Calculated properties

optB88-vdW//r2SCAN+rVV10 predicts that the reaction SiH4 → SiH3* + H* on amorphous SiO2 dried to 1.4 free OH per nm², with strained Si atoms exposed (1.45 nm² cell) (remark: not checked against measurements; one patch of a glass that a learned potential made; the slab has a lower form) has a reaction energy (from the separated reactants to the adsorbed products) of -1.52 eV.
optB88-vdW//rev-vdW-DF2 predicts that the reaction Rh(EtCp)(cod)* + O* → Rh(cod)* + cyclo[C(CH2CH3)(O)CHCHCHCH]* on Rh(111) (cod: 1,5-cyclooctadiene) (remark: this method puts whole depositions too far uphill) has a reaction energy (each species adsorbed separately) of -1.08 eV.